First-principles data

Q: What does r2SCAN give for an O vacancy near the interface of SiO2 on Ge(001) (1.7 Å into the amorphous SiO2 from interface 2, at a site bonded to 2 Si, Fermi level at the VBM of Ge, against O2 molecules) (remark: one site in one model; not checked against measurements)?
A: The formation energy (charge 0) is 5.70 eV.

Task: estimate the PBEsol on HSE06 geometries result for the Co(i) defect in elemental silicon (q = 0, S = 1/2, approximately D_3d symmetry) (remark: not HSE06's ground state; another electronic state than HSE06's; not a gapped ground state in this method).
Answer: net spin on all the Co atoms 0.41 electrons and net spin on all the Si atoms 0.59 electrons

Q: What does transition-state theory on r²SCAN+rVV10 give for a single Sb adatom at an A step (with a square microfacet) of Ag(111) (remark: this method missed its lab check on barriers)?
A: The rate per path of hopping along the step's foot (25 °C) is 460000 s⁻¹, the rate per path of hopping along the step's foot (100 °C) is 1e+07 s⁻¹, the rate per path of hopping along the step's foot (250 °C) is 3.6e+08 s⁻¹ and the rate per path of hopping along the step's foot (400 °C) is 2.6e+09 s⁻¹.

Task: estimate the r²SCAN + harmonic transition-state theory result for an O vacancy near the interface of Al2O3 on cation-terminated In0.5Ga0.5As(001) (2.0 Å into the amorphous Al2O3 from interface 1, the upper cation-terminated (001) face of In0.5Ga0.5As against Al2O3, total charge 0, reaction: the O vacancy + H2 → 2 H on its cations) (remark: one path at one site in one model; only H's modes are counted; no tunnelling; not checked against measurements).
Answer: kinetic isotope effect on the forward rate, hydrogen over deuterium (at 125 °C) 1.9, kinetic isotope effect on the forward rate, hydrogen over deuterium (at 400 °C) 1.9, kinetic isotope effect on the reverse rate, hydrogen over deuterium (at 125 °C) 1.6 and kinetic isotope effect on the reverse rate, hydrogen over deuterium (at 400 °C) 1.5

Q: What does r2SCAN give for an excess Rh atom in non-crystalline La2O3 (for q = 0, averaged over cells with only the lowest-energy site of each counted) (remark: a learned potential made the glass; an electronic state is unsure)?
A: The Bader charge of Rh is 0.02 e and the net spin moment is 1 μB.

Task: estimate the r2SCAN result for a Ga atom (bonded to 4 O; 3.01 Å from the defect) at an O vacancy holding one H (charge -1; as H on metal; the missing O was bonded to 1 In and 2 Ga; nearest metals Ga at 1.6 Å, Ga at 2.0 Å, In at 2.2 Å, Ga at 3.3 Å and Ga at 3.3 Å) in amorphous In-Ga-O with In:Ga = 1:5 (remark: such values missed their lab check; a learned potential made the glass; metals trap two of the electrons, and in HSE06 such forms are almost never as stable as charge +1).
Answer: quadrupole coupling C_Q of ⁷¹Ga 24.0 MHz and field-gradient asymmetry η 0.79

Q: What does r²SCAN with a full core hole give for an O atom (neighbours Zn at 1.96 Å (which has 5 O), Zn at 1.98 Å (5 O), Ga at 2.00 Å (4 O), Zn at 2.02 Å (4 O)) in amorphous Ga-Zn-O with Ga:Zn = 2:1 (defect-free, melt-quenched sample 2, broadened by 1 eV, energy scale aligned to the experimental peak of ZnO) (remark: such values missed their lab check; a learned potential made the glass)?
A: The onset of the O K-edge absorption (where the cross-section reaches 0.25 Mb) is 532.19 eV, the centroid of the O K-edge absorption (over 528 to 548 eV) is 538.86 eV, the peak energy of the O K-edge absorption (1st of 3 peaks) is 535.8 eV, the peak energy of the O K-edge absorption (2nd of 3 peaks) is 539.2 eV and the peak energy of the O K-edge absorption (3rd of 3 peaks) is 546.3 eV.

Task: estimate the optB88-vdW//rev-vdW-DF2 result for the reaction Ir(cod)* + O* → Ir(cyclo[CCH2CH2CHCHCH2CH2CH])* + OH* on Ir(100) (cod: 1,5-cyclooctadiene) (remark: the same calculation in rev-vdW-DF2 missed its lab check).
Answer: activation barrier from the separately adsorbed reactants 0.90 eV

Q: What does HSE06 give for a regular Si atom (as a self-trapping site) near the interface of amorphous HfO2 on amorphous SiO2 (interface 1, depth 2.9 Å into a-SiO2, 4 oxygen neighbors) (remark: one site in one model; one charge is only metastable; a nearby site is lower; not converged with the cell's size; this method missed its lab check)?
A: The vertical level above valence band of amorphous HfO2 (charge -2 to -1) is 3.60 eV, the relaxation energy after the vertical transition (charge -2 to -1) is 2.09 eV and the mass-weighted displacement ΔQ between the charge states (-1/-2) is 8.8 amu^½ Å.

Task: estimate the HISS + one-dimensional multiphonon theory with HSE06 coupling result for the C(Si)-Ge(Si) associate in low quartz (silicon(IV) oxide) (net spin moment: 1 μB for charge -1, 0 μB for charge -2) (remark: one charge is never the lowest (negative U); the same atoms are lower as another defect; the repulsion is overstated; such values missed their lab check badly, and real capture can be far faster).
Answer: direct multiphonon capture cross-section at 300 K (electron capture at charge -1) 1.1e-18 cm²

Q: What does r²SCAN+rVV10 give for the reaction Sc* + 3 F* + CO(g) → Sc vacancy + ScF3(CO)(g) at a top Sc atom (originally bonded to 6 F) on hexacoordinate site on the (100) face of ScF3 (surface unit cell of 1.62 nm²) (remark: not checked against measurements; includes a rearrangement of the surface; the vacancy's form may be peculiar to r2SCAN+rVV10)?
A: The overall reaction energy per atom removed is 3.95 eV.

Task: estimate the B3LYP-D4/C-PCM result for the fourth transition state in the aqueous cleavage of the Hf-O bond of Hf(OH)3-OZr(OH)3 (a cluster model of doped or mixed HfO2) by H2O2 (keeping its O-O bond) (3 further explicit waters, etchant at 1 mol/L, a path on which the metal first binds the new group; at this point: Hf-O breaks and H transfer).
Answer: Hf-O distance (bond to the leaving group) 2.920 Å and magnitude of the imaginary frequency 93 cm-1

Q: What does r²SCAN on HSE06 geometries give for Cl on C's site next to N on C's site in 4H-SiC (P63mc) (4H polytype, charge +1, spin 1/2, on the hexagonal site of C and the hexagonal site of C, about C1 symmetry, nucleus: C with 4 Si at 1.87 to 1.89 Å, 4.36 Å from the atom with the most spin) (remark: in a test radical the isotropic part was over 25% off the all-electron value)?
A: The isotropic ¹³C hyperfine coupling a is 21.1 MHz and the axial ¹³C hyperfine coupling b (A∥ = a + 2b) is 1.20 MHz.

Task: estimate the DD-r²SCAN result for La on Zr's site next to Nb on Zr's site in monoclinic ZrO2 (P21/c) (in its lowest form at each charge) (remark: not checked against measurements).
Answer: lowest principal value of the elastic dipole (positive if it expands the crystal) (charge 0) 7.3 eV, middle principal value of the elastic dipole (positive if it expands the crystal) (charge 0) 12.7 eV and highest principal value of the elastic dipole (positive if it expands the crystal) (charge 0) 18.2 eV

Task: estimate the RPBE//r²SCAN+rVV10 result for the reaction O-Sn(iPr)(NMe2)2* + H2O → O-Sn(iPr)(NMe2)(OH)* + HNMe2 (co-reactant's ligand exchange; following O-H* + Sn(iPr)(NMe2)3 → O-Sn(iPr)(NMe2)2* + HNMe2; the grafted Sn is bonded to one O of the surface) on hydroxylated bixbyite In2O3(111), with 3.4 bridging OH per nm² (1.78 nm² cell) (remark: not checked against measurements).
Answer: adsorption energy before reaction (negative if bound) -0.13 eV, reaction energy (from the separated reactants to the separated products) -0.36 eV, reaction energy (from the separated reactants to the separated products, at the best site found) -0.82 eV, reaction energy (from the separated reactants to the adsorbed products, before desorption) -0.39 eV and desorption energy of the gaseous product 0.03 eV

Q: What does HSE06 give for a regular Si-Si bond with an added H atom near the SiO2/Si0.75Ge0.25(001) interface, Si0.75Ge0.25 strained to Si (in the Si0.75Ge0.25, 1.6 Å away from interface 1) (remark: one site in one model; shallow levels aren't counted; its depth differs with its charge)?
A: The stable charge with the Fermi level at the VBM of Si0.75Ge0.25 is 1 e and the stable charge with the Fermi level at the CBM of Si0.75Ge0.25 is -1 e.

Task: estimate the RPBE result for substitutional Ti on the Co sublattice at the Σ9 (221)[1-10] symmetric tilt boundary of CaF2-type CoSi2 (areal solute density 1/1.27 nm⁻²) (remark: not checked against measurements; the fracture surfaces are metastable).
Answer: Rice-Wang change in the work of separation per solute atom (negative if embrittling) (solute at its most stable site on either fracture surface) 0.64 eV

Task: estimate the HSE06 result for oxygen vacancy with incorporated hydrogen near the interface between amorphous HfO2 and the amorphous Al2O3 beneath it (at a depth of 0.9 Å in amorphous Al2O3 from interface 1) (remark: one site in one model; this method missed its lab check).
Answer: isotropic Hf-177 hyperfine coupling of the atom with the most spin (charge state 0) -86.2 MHz

Q: What does r²SCAN on HSE06 geometries give for Lu on Hf's site next to Sn on Hf's site in monoclinic HfO2 (P21/c) (charge +1, spin 1, about C1 symmetry, nucleus: Sn with 6 O at 2.00 to 2.14 Å, part of the defect, 4.49 Å from the atom with the most spin) (remark: the isotropic part lacks core polarization)?
A: The isotropic ¹¹⁹Sn hyperfine coupling a is 49.3 MHz and the axial ¹¹⁹Sn hyperfine coupling b (A∥ = a + 2b) is 2.43 MHz.

Q: What does HSE06 on r²SCAN geometries give for a Ga atom (bonded to 4 O; 2.49 Å from the defect) at an O vacancy holding one H (charge -1; as H on metal; the missing O was bonded to 2 In and 2 Zn; nearest metals Zn at 1.7 Å, In at 1.8 Å, Zn at 2.0 Å, In at 2.4 Å and In at 3.5 Å) in amorphous indium gallium zinc oxide with an atomic ratio of In:Ga:Zn = 2:1:3 (remark: such values missed their lab check; a learned potential made the glass; it may ionize in a larger cell; metals trap two of the electrons, and in HSE06 such forms are almost never as stable as charge +1)?
A: The quadrupole coupling C_Q of ⁷¹Ga is 20.9 MHz.

Q: What does r²SCAN-D4//ωB97X-D3(BJ) give for the gas-phase ion-pair formation e⁻ + IrCp(vtms) → IrCp⁻ + SiMe3(vinyl)⁺ + e⁻ (vtms: vinyltrimethylsilane) (remark: not checked against measurements)?
A: The thermochemical threshold energy at 0 K is 11.03 eV.

Q: What does PBE0-D3(BJ)//ωB97X-D3(BJ) give for the gas-phase reaction Si(OCH3)3(CH2CH2CH3) + cyclo[NHSiH2NHSiH2] → Si(OCH3)2(CH2CH2CH3)(NHSiH2NHSiH2OCH3) (second reactant: a molecular model of a silazane ring of two Si; surface modeled: silicon nitride) (remark: not checked against measurements; a structure keeps a stray imaginary mode)?
A: The reaction enthalpy at 298 K is -115.4 kJ/mol.

Task: estimate the G0W0@ωB97X-D3(BJ)//ωB97X-D3(BJ) result for gaseous Fe(CO)(NO)2 (name: carbonyldinitrosyliron) (remark: not checked against measurements; spin-contaminated).
Answer: binding energy of occupied level 19 (counted from the highest, with levels of like energy grouped) 17.7 eV, binding energy of occupied level 20 (counted from the highest, with levels of like energy grouped) 20.0 eV, binding energy of occupied level 21 (counted from the highest, with levels of like energy grouped) 20.6 eV, binding energy of occupied level 22 (counted from the highest, with levels of like energy grouped) 21.2 eV, binding energy of occupied level 23 (counted from the highest, with levels of like energy grouped) 22.3 eV and binding energy of occupied level 24 (counted from the highest, with levels of like energy grouped) 22.9 eV

Q: What does HSE06 on r²SCAN geometries give for an In atom (bonded to 6 O; 3.01 Å from the defect) at interstitial H (charge +1; as a hydroxyl; nearest metals Zn at 2.3 Å, Zn at 2.5 Å, Ga at 2.7 Å, Ga at 3.0 Å and In at 3.0 Å) in amorphous InGaZnO4 (cooled at 270 K/ps) (remark: such values missed their lab check, which had only other elements; a learned potential made the glass)?
A: The quadrupole coupling C_Q of ¹¹⁵In is -206 MHz.